DFT results

Formula	Functional	Remark	Result
Zr3GeO8 (001) on top of GeAsSe (001)	r²SCAN+rVV10	-	interfacial work of separation 0.484 J m⁻²; minimum interfacial distance 3.04 angstrom; interface dipole potential step ΔV 0.759 eV
LaPb3 (111) on top of K3Sb (10-10), fit 2	r²SCAN+rVV10	this method failed a lab check: work of separation	interfacial work of separation 0.475 J m⁻²
Ag (111) on top of ZrGeO4 (001)	r²SCAN+rVV10	this method failed a lab check: work of separation	interfacial work of separation 0.612 J m⁻²
Cmcm FeAl6(111) on Fm-3m LaTe(100)	r²SCAN+rVV10	-	interfacial work of separation 1.37 J m⁻²; minimum interfacial distance 2.86 angstrom; junction contact potential 1.60 eV
F-43m AlSb(110) on Pnma SrGd2O4(001)	r²SCAN+rVV10	-	interfacial work of separation 0.856 J m⁻²; minimum interfacial distance 1.76 angstrom; interface dipole potential step ΔV 1.38 eV
Ir (111) on top of NbIr (100), fit 3	r²SCAN+rVV10	-	interfacial work of separation 5.09 J m⁻²; minimum interfacial distance 2.50 angstrom; junction contact potential 1.75 eV
Fm-3m Pt(111) on Pnma YAlO3(100)	r²SCAN+rVV10	this method failed a lab check: work of separation	interfacial work of separation 1.47 J m⁻²
P-421m BaS3(001) on Fd-3m C(100)	r²SCAN+rVV10	-	interfacial work of separation 1.56 J m⁻²; minimum interfacial distance 1.80 angstrom; interface dipole potential step ΔV -0.284 eV